Q: What does DD-r2SCANH with spin-orbit coupling give for K2PbTi2O6 (space group I4/mmm)?
A: The calculated E_gap is 3.77 eV.

Task: estimate the LDA result for Sc2Hf2Zr3NbN8 (space group Cmmm).
Answer: calculated E_gap 0.00 eV